According to RPBE, a two-dimensional structure of Sn₄S₃Se (under an in-plane biaxial strain of +0.75%) (remark: doubtful) has an ionization potential (IP) of 4.1 eV.